Computed values

Compound  System  Method  Remark  Momentum-transfer cross section (at 100 eV) [Å²]  Momentum-transfer cross section (at 300 eV) [Å²]  Momentum-transfer cross section (at 1000 eV) [Å²]  Momentum-transfer cross section (at 3000 eV) [Å²]
isolated neutral Cl–La atom pair  lowest electronic state found, classical scattering, repulsive part of the potential, vs. center-of-mass energy  scalar-relativistic CCSD(T)  not checked against measurements  4.81  2.87  1.40  0.682